Computed values

| compound | case | functional | remark | log10 θ_mol,eq (fractional, non-reactive) at 250 °C |
|---|---|---|---|---|
| a-SiO₂ with an OH site density of 4.1 sites/nm² | Si2H6 adsorbed, 1.45 nm² cell, gas at 10 Pa | transition-state theory on HSE06-D3(BJ)//r²SCAN+rVV10 | not checked against measurements; one patch of a glass that a learned potential made; the slab has a lower form | -5.6 |
| β-Si3N4(0001) with 6.0 OH and 6.0 NH per nm², carrying the product of O-H* + MoO2(acac)2 → O-MoO2(acac)* + Hacac | H2 adsorbed, 1.50 nm² cell, gas at 10 Pa | transition-state theory on rev-vdW-DF2//r²SCAN+rVV10 | not checked against measurements; the slab has a lower form | -7.4 |
| bare W(110) surface | bis(ethylcyclopentadienyl)ruthenium adsorbed on a full inhibitor layer of bis(dimethylamino)dimethylsilane (bound by SiMe2(NMe2)2 → SiC4H12N* + C2H6N*; 1.3 per nm²), less one molecule per cell,, 1.48 nm² cell, gas at 10 Pa | transition-state theory on optB88-vdW//r²SCAN+rVV10 | not checked against measurements; with estimated vibrations | 0.0 |
| bare Ru(0001) surface | bis(cyclopentadienyl)ruthenium adsorbed on a full inhibitor layer of butanethiol (bound by BuSH → C4H9S* + ½ H2; 5.7 per nm²), 1.57 nm² cell, gas at 10 Pa | transition-state theory on r²SCAN+rVV10 | not checked against measurements; with estimated vibrations | -8.2 |